Calculated properties

GeSb2S4, two-dimensional (2D) nanosheet
functional: MS2
remark: doubtful
valence band maximum below the vacuum level: 5.09 eV

ReMoTe4 [P-6m2, #187]
functional: DFT (PBE)
electronic DOS in a window of about ±0.2 eV centered on the Fermi energy: 0.522 states/eV per atom
spin polarization around the Fermi energy: 35.11 %
largest local spin magnetic moment μ_spin: 0.540 μ_B

Ru2FeNiSi8 [R3m]
functional: DFT (PBE)
formation energy: -0.31 eV/atom

TaSi3C2Ge2 [P3m1, #156]
functional: DFT-LDA
remark: doubtful: it includes the strain energy of another functional's geometry
formation energy: 0.20 eV/atom